crystal  symmetry  case  theory  result
tetragonal WFe$_{2}$Ni (100)  I$\bar{4}$m2  3.6-Å-thick slab  optB86b-vdW  electronic DOS in a window of about ±0.2 eV centered on the Fermi energy 1.460 states/eV per atom; spin polarization near the Fermi level -41.31 %; max. atomic spin moment m$_{s}$ 2.666 μ_B
tetragonal CaRuB  P4/nmm  -  mBEEF  electronic DOS in a window of about ±0.2 eV centered on the Fermi energy 0.512 states/eV per atom
Y2PdGe  Amm2  (110) surface, 11.5 Å film  r2SCAN  electronic DOS in a window of about ±0.2 eV centered on the Fermi energy 0.514 states/eV per atom
monoclinic Mg$_{3}$Hf$_{2}$TaN$_{6}$ (100)  C2/m  6.6-Å-thick slab  PBEsol  electronic DOS in a window of about ±0.2 eV centered on the Fermi energy 0.219 states/eV per atom